* F5MnRb2 [P4/mmm], Co_Mn, 1/4 substitution: PBEsol substitution energy E_sub 2.60 eV
* Ag4Sc [I4/m], (110) surface plane, 13.8 Å slab: r2SCAN average nearest-neighbour interatomic distance 2.887 Å, height difference between the highest and lowest nuclei in the film 12.97 Å, minimum interatomic distance 2.872 Å
* Ag3Al4Zn4 [P-1], (100) surface plane, 4.7 Å slab: r2SCAN E_surf 0.96 J m-2
* chalcopyrite copper aluminum diselenide, Ta_Cu, 1/8 substitution: PBEsol+SOC (remark: doubtful: the moment doesn't fit the electron count, so bands are partly filled on this k-mesh) total magnetization of the cell 3.856 μ_B, max. atomic spin moment m_s 1.711 μ_B, magnitude of the largest atomic orbital magnetic moment 0.256 μ_B
* tetragonal SrHfO3 [I4/mcm], Cd substituting for Hf, 1 in 6: PBEsol (remark: doubtful: two programs disagree under PBEsol) total magnetization of the cell 0.124 μ_B, max. atomic spin moment m_s 0.026 μ_B
* Cd2Hg2MgTe5 [Cm], Au_Hg (site 1 of 2), 1/6 substitution: r2SCAN a 15.29 Å, lattice parameter b 4.604 Å, c lattice constant 11.29 Å, mean dopant–neighbour distance over the 4 closest atoms 2.733 Å, change in average atomic volume -1.189 %
* La2Pd2Pb [P4/mbm], Au substituting for Pd, 1 in 12: AM05 density of states N(E) averaged over approximately E_F ± 0.4 eV 0.608 states/eV per atom
* MgRh2Zn3 [P21/m]: SevenNet-0 (machine-learned potential) modulus of rigidity (Hill average) 25.00 GPa, VRH Young's modulus 70.11 GPa, Poisson's ratio (Hill) 0.403, isotropic aggregate V_P 4.363 km s⁻¹, v_t (polycrystal) 1.762 km s⁻¹, elastic Debye temperature θ_D 242.8 K